Calculated properties

| formula | system | theory | bond length from B to the ligand's alcohol O [Å] | bond length from B to the ligand's carboxyl O [Å] | bond length from B to hydroxide [Å] | bond length from B to water [Å] |
|---|---|---|---|---|---|---|
| [B(C$_{6}$H$_{6}$O$_{7}$)(OH)(H$_{2}$O)] (solvent: water) | tetrahedral, singlet, ligand bound by 1 alcohol O and 1 carboxyl O, protonated at carboxyl O ×2; ligand, in any protonation state: citrate | B3LYP-D4/C-PCM with no outer waters | 1.454 | 1.487 | 1.399 | 1.583 |